Computed values

According to TM, IrRh6Cd in P4/mmm (remark: doubtful: the average over energy may be far from the value at the Fermi level itself, and can even change the other way) has a density of states within about 0.2 eV of the Fermi energy of 1.040 states/eV per atom.
According to r2SCAN meta-GGA, Bi3In3ZrTe8 in R-3m has a C33 of 36.00 GPa, a C44 of 28.53 GPa, a Hill-averaged Poisson ratio of 0.213, a polycrystalline longitudinal sound velocity of 2.927 km s⁻¹, a v_t (polycrystal) of 1.767 km s⁻¹ and an elastic-constant Debye temperature T_D of 178.0 K.
According to rVV10, Rb2LiPF6 in Fm-3m has a formation enthalpy of -2.64 eV/atom.
At the DFT (PBEsol) level, FeCo8 in I4/mmm (+0.8% uniaxial strain along [100]) shows a magnetic moment per atom of 1.71 μ_B/atom.